wurtzite-structure AlN containing 12.5 at.% calcium and 12.5 at.% titanium relative to total cations, stress-free, one quasi-random Al36Ca6Ti6N48 cell
functional: r²SCAN
remark: the same calculation in r2SCAN+rVV10 missed its lab check
kt²: 8.7 %

unmodified gold (111), ordered monolayer of the phosphonic acid C4H11O3P (R-PO(OH)2 → RPO3H* + ½ H2, R = butyl), 3.92 molecules per nm², 2 per cell
functional: rev-vdW-DF2
remark: without the herringbone reconstruction
number of gauche defects in the chains: 0 per cell
mean number of surface anchoring bonds: 2 per molecule
average O–Au bond length (molecule–surface): 2.30 Å

zinc-blende InAs (F-43m), Ba on In's site
functional: r2SCAN+rVV10
d_NN(Ba–As) at q = +1: 3.04 Å
off-center distance of the Ba dopant, charge state +1: 1.38 Å
d_NN(Ba–As) at q = 0: 2.99 Å
off-center distance of the Ba dopant, charge state 0: 1.29 Å

bare Ru(0001) slab, reaction Ru(EtCp)2 → C14H17Ru* + H* (by C-H scission; Ru(EtCp)2 = bis(ethylcyclopentadienyl)ruthenium) at a full inhibitor layer of butylamine (bound by BuNH2 → C4H10N* + ½ H2; 2.5 per nm²), 1.57 nm² cell
functional: rev-vdW-DF2//r2SCAN+rVV10
remark: not checked against measurements
final-state energy with products adsorbed, relative to reactants at infinite separation: -0.37 eV